antipolar Pbca phase of HfO2 with Cd substituted on 6.25% of the cation sites and 3.12% of the O sites vacant for charge compensation, fully relaxed Hf30Cd2O62 supercell, one special quasi-random structure by r²SCAN (remark: not checked against measurements) -> energy relative to the polar Pca21 phase -19.1 meV per formula unit
tetragonal ZrO2 in P42/nmc with La at 6.25% and Ge at 3.12% of the cation sites and O vacancies at 1.56% of the O sites for charge neutrality, fully relaxed Zr29La2GeO63 supercell, one special quasi-random structure by GGA-PBEsol (remark: the same calculation in r2SCAN+rVV10 missed its lab check) -> energy relative to the polar Pca21 phase -34.0 meV per formula unit